DFT results

When Ti<sub>4</sub>Ru<sub>5</sub>Si (P4/mmm) is calculated with r²SCAN, the calculated band gap is 0.00 eV.
We ran r2SCAN+U on CaCo2(PO4)2 (C2/c) and found that its calculated band gap is 3.26 eV.
When PbAmI4 (C2/m, #12) is calculated with HSE06, the calculated band gap is 1.83 eV.
We ran GW (G₀W₀@r2SCAN) on Zn<sub>2</sub>AlO<sub>2</sub>N (Cmc2<sub>1</sub>) and found that its calculated band gap is 3.88 eV.